[a mean-field microkinetic model on RPBE//rev-vdW-DF2 (worse than guessing on published processes)] thermal atomic layer deposition of molybdenum on Mo(110) from sequential pulses of MoHCp(CO)3, O₂ and CH₃OH, doses: 10 Pa for 2 s then 100 Pa for 10 s then 100 Pa for 10 s, with 5 s purges (remark: this model missed its lab check; the model has no sink for the precursor's carbon, so any that stays limits growth; saturation is unsure, as dense layers rebuild the surface; self-limited growth; growth that counts as self-limited may still rise with the dose): net areal density of Mo atoms added per cycle at 200 °C = 12 atoms/nm², net areal density of Mo atoms added per cycle at 400 °C = 2.3 atoms/nm²